Calculated properties

We ran r²SCAN+rVV10 on the reaction GaCl3(g) + H* → GaCl2* + HCl(g) (exchange with a surface group; the two bonds swap partners) at a surface Si atom on Si(001)-(2×1):H (2.36 nm² supercell) and found that its TS distance between the Ga and Si atoms that become bonded is 2.49 Å, its TS distance between the Cl and H atoms that become bonded is 1.61 Å, its TS bond length of the Si–H bond that is cleaved is 1.90 Å, its TS bond length of the Ga–Cl bond that is cleaved is 2.40 Å and its νi(TS), lower bound is 845 1/cm.